Simulation summary

* FeCo4 in I4/mmm, uniaxially strained by +2% along [100], zero transverse strain: LDA net magnetic moment μ 1.74 μB per atom [experiment: unstrained Fe0.2Co0.8 (alloy): saturation moment per atom 1.95 μB]
* YFeO3 in R-3c, cell parameters taken from YAlO3: PBEsol mean nearest-neighbour distance 1.955 Å, mean distance d_avg of the 6 nearest atoms from the Fe site 1.895 Å
* PbRu2ZrO6 in P4/mmm: MACE-MPA-0 (machine-learned potential) (remark: without LO-TO splitting) top zone-centre optical mode 772 cm^-1
* CaAl2S4, 2D form: PBEsol ionization energy 5.35 eV